Calculated properties

AuCoFeV [Pmmm] by PET-OMat-S (machine-learned potential) (remark: without LO-TO splitting) -> highest phonon wavenumber at q = 0 (without LO–TO splitting) 238 cm-1
PdGeS3 [C2/m] by hybrid DFT (HSE06) -> strong-absorption edge at α = 10 × 10⁴ cm⁻¹ 2.922 eV, reflectance R at λ = 589 nm 24.55 %, refractive index n (λ = 589 nm) 2.964, optical constant k at λ = 589 nm 0.000, refractive index n (λ = 193 nm) 2.361, optical constant k at λ = 193 nm 1.371